Calculated properties

formula	space group	system	functional	surface energy [J/m2]
Li5AsSe4Br2	Amm2, #38	(110) facet	r2SCAN+rVV10	0.34
YCu4Si2	P4_2/mnm, #136	(221) facet	r2SCAN	1.47
dinickel boride (Ni2B)	Pnma, #62	(112) facet, non-spin-polarized	r2SCAN	2.29
Ti4Rh3	R-3	(14-50) surface	r2SCAN	1.92
phosphorus oxynitride (PON)	Cc, #9	(110) facet	r2SCAN+rVV10	1.44
delafossite LuAgO2	-	(01-15) facet	r2SCAN	1.08
Mg7Sn	P-6m2	(10-13) surface	r2SCAN	0.65
LiNb2B6	P6/mmm	(10-10) surface	r2SCAN+rVV10	3.06
BaMg5Sb4	P-3m1, #164	(10-12) facet	r2SCAN+rVV10	0.49
Zr3NbCo8	R3m, #160	(01-18) facet	r2SCAN	2.47
AgMg2GaS4	I-42m	(101) surface	r2SCAN	0.65
ScSiH	Cmcm, #63	(041) facet	r2SCAN	1.00
Na2Pt3Al9	Cmcm	(010) surface	r2SCAN	1.20
pyrochlore yttrium hafnate	Fd-3m, #227	(331) facet	r2SCAN	1.31
PtInGe	P4/nmm, #129	(201) facet	r2SCAN+rVV10	1.11
LaPt2B	P6_222, #180	(0001) facet	r2SCAN	1.33